Simulation summary

Task: estimate the rev-vdW-DF2 result for solid C4H9F3Ge (SMILES [CH3][Ge]([CH3])([CH3])[C](F)(F)F) (molecular crystal, SG P21/m, 2 f.u./primitive cell, hypothetical packing modeled on the Si analog).
Answer: ⟨Ge–C⟩ 1.971 Å, shortest intermolecular fluorine–hydrogen contact distance 2.60 Å, shortest intermolecular H···H distance 2.41 Å and shortest intermolecular carbon–hydrogen contact distance 3.07 Å